Calculations on an As vacancy near the interface of pseudomorphic In0.5Ga0.5As on InP(001) (9.6 Å into the In0.5Ga0.5As from interface 2, at a site bonded to 2 Ga + 2 In) with HISS (remark: one site in one model; the defect moves or rebonds away from this site; not converged with the cell's size; the same calculation in HSE06 missed its lab check) yield an effective correlation energy U (charge -2) of -0.29 eV. With LAK on r2SCAN geometries, we obtain for an O atom (bonded to 1 In and 2 Ga; 3.49 Å from the defect) at an O vacancy holding one H (charge -1; as H on metal; the missing O was bonded to 1 In, 1 Ga and 1 Zn; nearest metals Ga at 1.5 Å, In at 1.9 Å, Zn at 2.4 Å, Ga at 3.4 Å and Ga at 3.6 Å) in amorphous InGaZnO_x (In/Ga/Zn molar ratio 2/1/1) (remark: such values missed their lab check; a learned potential made the glass; it may ionize in a larger cell; metals trap two of the electrons, and in HSE06 such forms are almost never as stable as charge +1) a quadrupole coupling C_Q of ¹⁷O of 4.75 MHz.